Ti2Pd3 (Cmcm) | DFT-r2SCAN | electron–phonon mass-enhancement parameter λ: 0.40 | partial λ of the lowest three phonon branches relative to λ_tot: 34 % | SC transition temperature (Tc): 0.22 K | superconducting critical temperature Tc (anisotropic calculation): 0.29 K | critical temperature Tc estimated with McMillan's equation: 0.27 K | Allen–Dynes Tc: 0.28 K